Simulation summary

DFT (PBE) run on WMoO6 in #31, ultrathin sheet, 1 layer thick (remark: doubtful: it includes the strain energy of another functional's geometry) finished: formation energy per atom = -2.0 eV/atom
DFT (r2SCAN) run on HfSnO4 in #113 finished: formation energy per atom = -2.9 eV/atom
PET-OMAD-S (machine-learned potential) run on NbSe2 in P63/mmc (remark: doubtful: it includes the strain energy of another functional's geometry) finished: formation energy per atom = -0.9 eV/atom
PET-OMat-S (machine-learned potential) run on Pb6CdHgSe2Te6 in Imm2 finished: formation energy per atom = -0.4 eV/atom
PET-OMAD-S (machine-learned potential) run on RuIr in #166 finished: formation energy per atom = 0.0 eV/atom
DFT (PBEsol) run on HfSnS4 in #12, ultrathin sheet, 1 layer thick (remark: doubtful: it includes the strain energy of another functional's geometry) finished: formation energy per atom = -1.0 eV/atom
PET-OMat-S (machine-learned potential) run on Cd2P3I in #15 finished: formation energy per atom = -0.3 eV/atom
DFT (r2SCAN) run on corundum-type Ti2O3 in R-3c (remark: doubtful: it includes the strain energy of another functional's geometry) finished: formation energy per atom = -3.2 eV/atom; vs measured: formation enthalpy -3.257 eV/atom (Cr2O3 type, 298 K)
WC run on Fe5Co4Ni in P4/mmm (remark: doubtful: it includes the strain energy of another functional's geometry) finished: formation energy per atom = 0.0 eV/atom
PBE+D3(BJ) run on VHfTaSe6 in #146 finished: formation energy per atom = -0.9 eV/atom
rVV10 run on Sn3GeO4 in #107 finished: formation energy per atom = -1.4 eV/atom
DFT (PBEsol) run on Si5C2Ge3 in #44 finished: formation energy per atom = 0.2 eV/atom
PET-MAD-S 1.6 (machine-learned potential) run on CdZnTe2 in R3m finished: formation energy per atom = -0.6 eV/atom
rev-vdW-DF2 run on HfSnS2Se2 in #6, ultrathin sheet, 1 layer thick finished: formation energy per atom = -0.9 eV/atom
DFT (r2SCAN) run on Al3P2As in P3m1 (remark: doubtful: it includes the strain energy of another functional's geometry) finished: formation energy per atom = -0.7 eV/atom
RPBE run on MnCoGe2 in P6/mmm (remark: doubtful: it includes the strain energy of another functional's geometry) finished: formation energy per atom = -0.1 eV/atom
PET-MAD-S 1.6 (machine-learned potential) run on Sc2AlGaN4 in #8 finished: formation energy per atom = -1.5 eV/atom
DFT (LDA) run on Pb3SiGe2Cl18 in R32 (remark: doubtful: it includes the strain energy of another functional's geometry) finished: formation energy per atom = -1.1 eV/atom
PET-OMat-S (machine-learned potential) run on NbTiN2 in #164 finished: formation energy per atom = -1.2 eV/atom
r2SCAN+D3(BJ) run on InGaAl2Se6 in #1 (remark: doubtful: it includes the strain energy of another functional's geometry) finished: formation energy per atom = -0.8 eV/atom
DFT (PBE) run on Pt3S2Se4 in C2/m (remark: doubtful: it includes the strain energy of another functional's geometry) finished: formation energy per atom = -0.3 eV/atom
PET-OMat-S (machine-learned potential) run on Ti2SnN3Br in #123 finished: formation energy per atom = -0.6 eV/atom
DFT (LDA) run on cubic LaH3 (remark: doubtful: it includes the strain energy of another functional's geometry) finished: formation energy per atom = -0.8 eV/atom
SevenNet-0 (machine-learned potential) run on CuNbO3 in #167 finished: formation energy per atom = -1.8 eV/atom